DFT results

We ran r2SCAN on HSE06 geometries on nitrogen in an interstitial position complexed with nitrogen in an interstitial position (Nᵢ–Nᵢ) in m-HfO₂ (charge +1, spin 1/2, about C1 symmetry, nucleus: Hf with 7 O at 2.08 to 2.30 Å and 1 N at 2.39 Å, 3.27 Å from the atom with the most spin) (remark: this charge is never the stable one; the isotropic part lacks core polarization) and found that its A_iso(¹⁷⁷Hf) is -6.82 MHz and its ¹⁷⁷Hf dipolar HFC A_dip (A∥ = A_iso + 2A_dip) is 1.31 MHz.